H abstraction from adsorbed cyclo[CH2CH2CH2CH2CH] giving adsorbed cyclo[CH2CH2CH2CHCH] and adsorbed H on Ru/Si-terminated CsCl-type RuSi(110); RPBE//rev-vdW-DF2; intrinsic activation energy of the surface step, from the adsorbed reactant: 0.79 eV
the reaction cyclo[C(C(CH2)2)CHCHC(CH3)CHCH]* → cyclo[C(C(CH2)2)CCHC(CH3)CHCH]* + H* on Ru(10-15); RPBE//rev-vdW-DF2; intrinsic activation energy of the surface step, from the adsorbed reactant: 1.02 eV
CH3NCH* dissociation to CH3NC* + H* on the IrAl(110) surface exposing both Al and Ir; rev-vdW-DF2 (remark: this method missed its lab check); intrinsic activation energy of the surface step, from the adsorbed reactant: 1.11 eV
elementary step CCHCHCHCHCO* + * → CHCHCHCHC* + CO* on Rh(111); optB88-vdW//rev-vdW-DF2 (remark: the same calculation in rev-vdW-DF2 missed its lab check); intrinsic activation energy of the surface step, from the adsorbed reactant: 0.78 eV